* Rh [Fm-3m], interstitial O, most stable site, O next to 4 Rh, O taken from O2 gas: r2SCAN (remark: this method missed its lab check on heats of solution) solution energy (without zero-point energy) 1.04 eV, solution energy (with zero-point energy) 1.10 eV
* cubic TiN (titanium nitride) [Fm-3m], Ru-on-Ti substitution: PBEsol on r²SCAN geometries (remark: not checked against measurements) solution energy (against bulk Ru and bulk Ti) 5.05 eV
* Si36O75H6 model of amorphous SiO2 with a 1:6 OH-to-Si ratio, one CO2 molecule, most stable site in a single supercell, center 2.77 Å from the nearest unperturbed host atom, shortest guest–host distance d(O–H) = 2.69 Å: PBE0-D3(BJ) on r²SCAN+rVV10 geometries (remark: not checked against measurements; the glass is a bond-switching model) solution energy (from the free gas, negative if bound) -0.36 eV
* an extra Ta atom in amorphous W2N, relaxed from the largest voids, mean over sites: PBEsol on r²SCAN geometries (remark: not checked against measurements; a learned potential made the glass; the glass settled further at some sites) solution energy (against bulk Ta) -0.71 eV